Simulation summary

compound & symmetry & system & theory & remark & result \\
\hline
TiS & P-6m2 & +2.25% shear strain between [1-100] and [0001] & HSE06 hybrid DFT & - & density of states within about 0.2 eV of the Fermi energy 0.102 states/eV per atom; E_strained − E_unstrained 3.627 meV atom⁻¹; shear stress σs 3.564 GPa \\
Au3Pd & P63/mmc & - & r2SCAN meta-GGA & - & density of states within about 0.2 eV of the Fermi energy 0.297 states/eV per atom \\
TiMnTe4 & P-3m1 & at 1.5 GPa & rVV10 & - & density of states within about 0.2 eV of the Fermi energy 0.606 states/eV per atom; spin polarization ratio near the Fermi energy -20.24 %; maximum local spin moment 2.924 μB \\
HfPd2Ag & I4/mmm & on the lattice of HfPd2Cu & r2SCAN meta-GGA & - & density of states within about 0.2 eV of the Fermi energy 0.321 states/eV per atom; average vF 6.155 10⁵ m/s \\
V6RhNi & Pm-3 & - & WC & - & density of states within about 0.2 eV of the Fermi energy 1.042 states/eV per atom \\
Y3Pt2Ga & P4/mmm & - & mBEEF & - & density of states within about 0.2 eV of the Fermi energy 0.569 states/eV per atom \\
Mg2Pb3 & R-3m & +2.4% shear strain between [0001] and [11-20] & r2SCAN meta-GGA & - & density of states within about 0.2 eV of the Fermi energy 0.457 states/eV per atom; E_strained − E_unstrained -1.268 meV atom⁻¹; shear stress σs -0.330 GPa \\
LaRhGa3 & I4mm & - & HSE06 hybrid DFT & - & density of states within about 0.2 eV of the Fermi energy 0.500 states/eV per atom \\
ZrAuZn4 & P6/mmm & +1.6% biaxial strain in the (11-20) plane & HSE06 hybrid DFT & - & density of states within about 0.2 eV of the Fermi energy 0.365 states/eV per atom; E_strained − E_unstrained 5.219 meV atom⁻¹; mean in-plane stress σ∥ (positive = tensile) 3.060 GPa \\
ReSSe & C2/m & - & rVV10 & - & density of states within about 0.2 eV of the Fermi energy 0.794 states/eV per atom; GH 29.54 GPa; Hill-averaged Young's modulus 73.83 GPa; Voigt-Reuss-Hill Poisson ratio ν_VRH 0.250 \\
CaCo2SiSb & I4mm & -1.2% biaxial strain in the (001) plane & DFT (PBEsol) & - & density of states within about 0.2 eV of the Fermi energy 0.549 states/eV per atom; E_strained − E_unstrained 2.130 meV atom⁻¹; mean in-plane stress σ∥ (positive = tensile) -1.946 GPa \\
MgVFe4 & F-43m & - & DFT (PBEsol) & doubtful & density of states within about 0.2 eV of the Fermi energy 0.801 states/eV per atom; spin polarization ratio near the Fermi energy -3.29 %; GH 94.86 GPa; Hill-averaged Young's modulus 238.2 GPa; C11 265.1 GPa; C12 110.8 GPa \\
TaNiIr2 & I-4m2 & - & HSE06 hybrid DFT & - & density of states within about 0.2 eV of the Fermi energy 0.822 states/eV per atom; average vF 2.689 10⁵ m/s \\
MnIr7 & Fm-3m & - & MS0 & not the ground state & density of states within about 0.2 eV of the Fermi energy 0.921 states/eV per atom; spin polarization ratio near the Fermi energy 43.29 %; maximum local spin moment 3.209 μB \\
YZrNi4Al2 & P-6m2 & on the lattice of ScZrNi4Al2 & WC & - & density of states within about 0.2 eV of the Fermi energy 0.708 states/eV per atom \\
Mg3SnS4 & P4/mmm & - & DFT-LDA & - & density of states within about 0.2 eV of the Fermi energy 0.027 states/eV per atom \\
IrIn2 & C2/m & +1.5% biaxial strain in the (001) plane & HSE06 hybrid DFT & - & density of states within about 0.2 eV of the Fermi energy 0.341 states/eV per atom; E_strained − E_unstrained 4.296 meV atom⁻¹; mean in-plane stress σ∥ (positive = tensile) 2.170 GPa \\
Sr3ZnMg3Si2 & P-62m & - & DFT (PBEsol) & - & density of states within about 0.2 eV of the Fermi energy 0.771 states/eV per atom; GH 25.32 GPa; Hill-averaged Young's modulus 63.20 GPa; C11 68.42 GPa; C12 26.08 GPa; C13 30.84 GPa \\
Zr2AuAg & I4/mmm & - & DFT-LDA & - & density of states within about 0.2 eV of the Fermi energy 0.951 states/eV per atom; average vF 5.365 10⁵ m/s \\
MgZr4Cu & P4/mmm & - & DFT-LDA & - & density of states within about 0.2 eV of the Fermi energy 0.718 states/eV per atom \\
ZrTa2N & P4/nmm & - & rSCAN & - & density of states within about 0.2 eV of the Fermi energy 0.619 states/eV per atom \\
SnPtS2Se2 & P-6m2 & - & optB86b-vdW & - & density of states within about 0.2 eV of the Fermi energy 0.461 states/eV per atom; GH 12.30 GPa; Hill-averaged Young's modulus 34.03 GPa; C11 94.04 GPa; C12 48.67 GPa; C13 24.51 GPa \\
RuPtGa2 & P4/mmm & - & vdW-DF2 & - & density of states within about 0.2 eV of the Fermi energy 0.306 states/eV per atom \\
MoNbW2C2 & Pm & - & r2SCAN meta-GGA & - & density of states within about 0.2 eV of the Fermi energy 0.392 states/eV per atom; Drude plasma energy ħω_p averaged over directions 5.682 eV; direction-averaged resistivity scaling figure of merit (ρ0λ) 10.16 10⁻¹⁶ Ω m² \\